First-principles data

1. Ag$_2$RhCO$_2$F$_6$ [#2]: r2SCANh theoretical band gap 1.4 eV
2. ZnHfO$_3$ [#4]: r²SCAN atomic volume 12 Å³ per atom
3. SbBS3 [P213], no spin: r2SCAN+rVV10 enthalpy of formation -0.4 eV atom⁻¹
4. BaVSe$_4$ [#1]: r²SCAN atomic volume 26 Å³ per atom